Computed values

optB88-vdW run on SnGe (Cmc21) finished: N(E) within ~0.2 eV of EF = 0.509 states/eV per atom, average electron speed at the Fermi level = 8.358 10⁵ m/s
r2SCAN meta-GGA run on MgLaScIn (F-43m) finished: N(E) within ~0.2 eV of EF = 0.725 states/eV per atom, average electron speed at the Fermi level = 2.901 10⁵ m/s, Drude plasma energy ħω_p averaged over directions = 2.480 eV, orientation-averaged ρλ product = 24.06 10⁻¹⁶ Ω m²
HSEsol run on lanthanum platinum silicide (LaPtSi) (I4_1md) finished: N(E) within ~0.2 eV of EF = 0.482 states/eV per atom
vdW-DF-cx run on titanium nickel boride (Ti2NiB2) (P4/mbm) finished: N(E) within ~0.2 eV of EF = 0.631 states/eV per atom